{"formula": "OH-terminated m-ZrO2(-111) (4.5 bridging OH nm⁻²)", "case": "surface Zr atom (bonded to 6 O, and to Cl of the adsorbate; 1.6 Å below the adsorbate-free surface's top heavy atom; one of 2 alike) beside the adsorbed product of the step O-H* + TiCl4 → O-TiCl3* + HCl, coverage 0.75 per nm²", "xc": "r2SCAN ΔSCF on r2SCAN+rVV10 geometries", "remark": "its lab check passed, but had no case like this; its calibration, in a metal, may not carry over; the product may have lower forms; less sure for a transition metal in a compound", "Zr 3d5/2 binding energy (referenced to the vacuum level of the adsorbate-free surface, calibrated to one measured line) [eV]": 186.16}